First-principles data

[r2SCAN+rVV10] K2Au2Se3 (C2/c, monoclinic), Au-197 Moessbauer spectrometry: quadrupole splitting (Au) = -5.28 mm/s, field gradient Vzz (Au) = -49.8 ×10²¹ V/m², field gradient's asymmetry (Au) = 0.02
[r2SCAN] CaIr2Ga5 (Immm), 193Ir Mössbauer spectrum: quadrupole splitting (Ir) = 2.99 mm/s, field gradient Vzz (Ir) = 17.5 ×10²¹ V/m², field gradient's asymmetry (Ir) = 0.82